Calculated properties

Crystal, Space group, Method, Result
YFe2B2C, I4/mmm, r2SCAN meta-GGA, Vzz(Y) 5.02 ×10²¹ V/m²; asymmetry parameter η of the Y EFG tensor 0.00; Vzz(Fe) 1.51 ×10²¹ V/m²; asymmetry parameter η of the Fe EFG tensor 0.00; Vzz(B) -1.52 ×10²¹ V/m²; asymmetry parameter η of the B EFG tensor 0.00
monoclinic Ca2PdPt2, "C2/c, #15", r2SCAN meta-GGA, (ρλ)_max (worst transport axis) 39.0 ×10⁻¹⁶ Ω m²
rhombohedral Sr3Pd6PtB2, "R-3m, #166", r2SCAN meta-GGA, Vzz(Pd) -9.04 ×10²¹ V/m²; asymmetry parameter η of the Pd EFG tensor 0.91; size of the Pd NMR quadrupolar coupling CQ 144 MHz; maximum palladium nuclear quadrupole resonance (NQR) frequency 38.7 MHz; Vzz(B) -0.42 ×10²¹ V/m²; asymmetry parameter η of the B EFG tensor 0.00
tetragonal Mn2ZrSe4, "P4_122, #91", r2SCAN meta-GGA, calculated direct band gap 0.51 eV